Mg₃Cu₂Pb in P4/mmm | HSE06 (remark: without LO-TO splitting) | top zone-centre optical mode 258 cm-1